Within DFT-LDA, YLuGe₂O₇ (C2, No. 5) is found to have a mean long-wavelength refractive index of 1.883.